| Compound | Case | Theory | Remark | Average net atomic charge (Bader) per Ge atom bonded to it before the recoil is applied [e] |
|---|---|---|---|---|
| initially clean Ge(100)-p(2×2) (asymmetric dimers) with 3.1 HCl/nm² added | recoil ejection of Cl from the surface, kick along the outward normal to the Cl atom, which has 1 Cl-Ge bond to the surface and is outermost, 1.28 nm² cell at 0 K | r2SCAN | Bader's method divides the host's own bonds unreliably | 0.45 |